First-principles data

hexagonal La2O3 (space group P-3m1), Ge on La's site next to N on O's site, charge +1, spin 1/2, on the O site with 4 La at a mean 2.39 Å, about C1 symmetry, nucleus: La with 7 O at 2.34 to 2.88 Å and 1 N at 3.04 Å, 3.04 Å from the atom with the most spin by HSE06 hybrid DFT (remark: this charge is never the stable one; the isotropic part lacks core polarization) -> ¹³⁹La A-tensor principal component (smallest in magnitude) -11.4 MHz, intermediate-magnitude principal value of the HFC tensor A(¹³⁹La) -12.0 MHz, largest-magnitude principal value of the ¹³⁹La hyperfine tensor -12.6 MHz